Calculated properties

oxygen vacancy with an added chlorine atom near the interface of orthorhombic HfO<sub>2</sub>(100) deposited on amorphous SiO<sub>2</sub>, d = 0.3 Å from interface 1, in the o-HfO<sub>2</sub> region; HISS (remark: one site in one model; the passivant doesn't stay bonded at the defect; includes a wider rearrangement of the stack; its depth differs with its charge; the same calculation in HSE06 missed its lab check); thermodynamic transition level (+3/+1) with respect to the valence band maximum of orthorhombic HfO<sub>2</sub>: 2.06 eV